Calculated properties

Crystal  Case  Method  Remark  Result
capacitor at V = 0 (film: wurtzite AlN (0001), both electrodes: TiN (111) with Ti termination)  8 cation planes thick, rock-salt TiN strained to fit the film, abrupt single-domain model, with 1 N added for each outermost cation at its top interface, polarized toward the top interface, planes counted from the interface that the polarization points away from  r²SCAN+rVV10  not checked against measurements  out-of-plane polar cation–anion displacement in cation layer 1 0.59 Å; out-of-plane polar cation–anion displacement in cation layer 2 0.60 Å; out-of-plane polar cation–anion displacement in cation layer 3 0.60 Å; out-of-plane polar cation–anion displacement in cation layer 4 0.60 Å; out-of-plane polar cation–anion displacement in cation layer 5 0.60 Å; out-of-plane polar cation–anion displacement in cation layer 6 0.60 Å
Si_Ga substitutional defect near the Si₃N₄/Al₀.₂₅Ga₀.₇₅N interface, polar-face model  interface 1 (Si₃N₄ against metal-polar (0001) Al₀.₂₅Ga₀.₇₅N), 5.8 Å into Al₀.₂₅Ga₀.₇₅N, bonded to 4 N  hybrid DFT (HSE06)  one site in one model  total spin magnetization in charge state +1 0.00 μ_B; shortest interatomic distance from the Si atom to a bonded neighbour, N, charge state +1 1.782 Å; intrinsic atomic orbital charge, Si atom, q = +1 1.44 e
reaction NiCp(NO)* → Ni(Cp)* + NO* on Al/Ni-terminated NiAl(110) precovered with 3.0 (Cp) per nm²  simulation cell of 1.64 nm² in the surface plane  harmonic transition-state theory on optB88-vdW//rev-vdW-DF2  the same calculation in rev-vdW-DF2 missed its lab check on clean surfaces' barriers; any barrier to entering the layer is left out; may be too fast, as any rise to the separated fragments isn't counted  log10 of the reactive sticking probability at 300 °C, assuming no blocking by the layer 0.0
O-site N with added H close to the a-HfO₂/a-In₂O₃ interface  in the amorphous In₂O₃, 2.3 Å away from interface 1  hybrid DFT (HSE06)  one site in one model; includes a wider rearrangement of the stack; the passivant doesn't stay bonded at the defect; its depth differs with its charge; not checked against measurements  reaction energy of passivation with H₂ as the atomic reservoir, EF at midgap of amorphous In₂O₃ (negative if exothermic) -2.46 eV